First-principles data

compound	space group	functional	ionisation energy by the slab's functional [eV]	electron affinity by the slab's functional [eV]
Cd₂OCl₂(0001)	P3̄m1	r²SCAN+rVV10	7.91	6.14